In2MgSrZn in I-4m2, tetragonal; MACE-MPA-0 (machine-learned potential) (remark: without LO-TO splitting); top zone-centre optical mode: 189 cm⁻¹
AlBiInSb in Pmm2, orthorhombic, (010) in-plane biaxial strain of -0.8%; hybrid DFT (HSE06); calculated bandgap: 0.21 eV
Ca2CdSbBi in Cmc21; PET-OMAD-S+D3(BJ) (machine-learned potential); volume per atom: 27.4 Å³ per atom
AlKSeTe in I2_12_12_1, orthorhombic, using the AgAlSeTe cell parameters; DD-r2SCANH; calculated minimum direct band gap: 3.768 eV
CNTaZr2 in C2, monoclinic; DFT (PBEsol); volume per atom: 13.7 Å³ per atom
ordered Sr0.5Ca0.5La2InN in I4/mmm, tetragonal; DFT (PBEsol); transverse elastic wave velocity in the polycrystal: 2.616 km s⁻¹; elastic Debye temperature θD: 291.9 K
Ag2K2S4Th in C2/m, monoclinic; SevenNet-l3i5 (machine-learned potential); bulk modulus B0: 31 GPa
ScTiIrGa in P4mm; OFR2; calculated bandgap: 0.00 eV
MgCd3Zn2S6 in P3m1; DFT (PBEsol); volume per atom: 22.5 Å³ per atom
In2MgSr in Fm-3m, cubic; DFT (PBEsol); Hill-averaged shear modulus GH: 13.53 GPa; Hill-averaged Young's modulus: 36.15 GPa; elastic constant C11: 55.02 GPa; elastic constant C12: 27.47 GPa; elastic constant C44: 13.38 GPa; polycrystalline Poisson's ratio ν (Hill average): 0.336
PdSiTe in F-43m, cubic; DFT (r2SCAN); volume per atom: 21.3 Å³ per atom
Ca2SiGeO6 in Fm-3m; TM; me*: 0.30 m_e